{"formula": "C₁₀H₄O₂S₄", "sg": "P1̄, triclinic", "xc": "r2SCAN+rVV10", "formation energy [eV/atom]": -0.12}
{"formula": "BiAg₃Se₄", "sg": "C2/m, monoclinic", "xc": "PET-OMAD-S (machine-learned potential)", "remark": "without LO-TO splitting", "maximum zone-center phonon frequency (no LO-TO splitting) [1/cm]": 195}
{"formula": "Mg2YSbO6", "sg": "R3", "xc": "HSEsol", "calculated direct band gap [eV]": 5.464, "directional harmonic mean hole mass ⟨1/mh*⟩⁻¹ [mₑ]": 3.290}
{"formula": "CdSnSi2O6", "sg": "R-3", "xc": "MACE-MPA-0 (machine-learned potential)", "remark": "doubtful: it includes the strain energy of another functional's geometry", "formation energy [eV/atom]": -2.13}
{"formula": "VW7", "sg": "P4/mmm", "xc": "r²SCAN", "C33 [GPa]": 529.3, "C44 [GPa]": 132.7, "polycrystalline Poisson's ratio ν (Hill average)": 0.294, "longitudinal sound speed in the polycrystalline material [km/s]": 5.290, "S-wave velocity of the polycrystalline material [km/s]": 2.856, "ΘD (elastic) [K]": 380.1}
{"formula": "SnTeSe", "sg": "P3m1, trigonal", "xc": "PBEsol+D3(BJ)", "calculated band-gap energy [eV]": 0.00}
{"formula": "Cu₄STe₃", "sg": "P4mm, tetragonal", "xc": "rev-vdW-DF2", "calculated band-gap energy [eV]": 0.00}
{"formula": "Ag₅Ge", "sg": "Amm2, orthorhombic", "xc": "vdW-DF", "remark": "doubtful: it includes the strain energy of another functional's geometry", "formation energy [eV/atom]": 0.14}
{"formula": "Ge₂Si₉C₅", "sg": "R3m, rhombohedral", "xc": "GGA-PBEsol", "calculated band-gap energy [eV]": 0.00}
{"formula": "NbW₃S₂Se₄Te₂", "sg": "P3m1, trigonal", "xc": "DFT-LDA", "electronic DOS in a window of about ±0.4 eV centered on the Fermi energy [states/eV per atom]": 0.291}
{"formula": "MgScRhPt", "sg": "F-43m", "xc": "PET-MAD-S 1.6 (machine-learned potential)", "bulk modulus B0 [GPa]": 127}
{"formula": "C₅H₈N₄O₄", "sg": "Cc, monoclinic", "case": "at 6 GPa", "xc": "r2SCAN+D3(BJ)", "remark": "without LO-TO splitting", "maximum zone-center phonon frequency (no LO-TO splitting) [1/cm]": 3558}